## Al1 As1 In2 P2 (Cm), -1% uniaxial strain along [010]
PBEsol results
wavenumber of the lowest-lying optical phonon at the Brillouin zone centre (negative if imaginary): 58.46 1/cm

## Nb1 Si2 V1 (Pmmm)
MACE-MPA-0 (machine-learned potential) results
wavenumber of the lowest-lying optical phonon at the Brillouin zone centre (negative if imaginary): -144.6 1/cm

## WC-type MoN, +1.6% biaxial strain in the (0001) plane
PBEsol results
wavenumber of the lowest-lying optical phonon at the Brillouin zone centre (negative if imaginary): 480.2 1/cm

## O6 Pb2 Sn1 Ti1 (P4/mmm)
PBE results
wavenumber of the lowest-lying optical phonon at the Brillouin zone centre (negative if imaginary): -205.5 1/cm
mean high-frequency relative permittivity: 7.157

## Zn2SeTe (P3m1)
LDA results
wavenumber of the lowest-lying optical phonon at the Brillouin zone centre (negative if imaginary): 45.14 1/cm

## rutile VO2 (P42/mnm)
PBE results
wavenumber of the lowest-lying optical phonon at the Brillouin zone centre (negative if imaginary): -265.3 1/cm

## In1 S1 (R3m), on the lattice of InSe
r²SCAN+rVV10 results
wavenumber of the lowest-lying optical phonon at the Brillouin zone centre (negative if imaginary): 45.79 1/cm

## C1 Ge3 Si3 Sn1 (Cm)
GFN1-xTB (tight binding) results
wavenumber of the lowest-lying optical phonon at the Brillouin zone centre (negative if imaginary): 60.70 1/cm

## Ge1 Si1 (Amm2), +2.4% biaxial strain in the (100) plane
PBE results
wavenumber of the lowest-lying optical phonon at the Brillouin zone centre (negative if imaginary): 79.75 1/cm

## Ga2 P1 Sb1 (P-4m2)
PBE results
wavenumber of the lowest-lying optical phonon at the Brillouin zone centre (negative if imaginary): 65.83 1/cm

## Al3 O6 Sc1 (R3)
SevenNet-0 (machine-learned potential) results
wavenumber of the lowest-lying optical phonon at the Brillouin zone centre (negative if imaginary): 234.9 1/cm

## Al1 Zn1 (R-3m)
PET-MAD-S 1.6 (machine-learned potential) results
wavenumber of the lowest-lying optical phonon at the Brillouin zone centre (negative if imaginary): 124.8 1/cm

## SiC (P63/mmc), at 2 GPa
rev-vdW-DF2 results
wavenumber of the lowest-lying optical phonon at the Brillouin zone centre (negative if imaginary): 37.09 1/cm

## PtS2, sheet
GFN1-xTB (tight binding) results
wavenumber of the lowest-lying optical phonon at the Brillouin zone centre (negative if imaginary): 252.6 1/cm

## C1 Cd1 S1 Si1 (P3m1)
MACE-MPA-0 (machine-learned potential) results
wavenumber of the lowest-lying optical phonon at the Brillouin zone centre (negative if imaginary): 77.74 1/cm

## MgZn (P-6m2), +1.5% biaxial strain in the (0001) plane
LDA results
wavenumber of the lowest-lying optical phonon at the Brillouin zone centre (negative if imaginary): 143.8 1/cm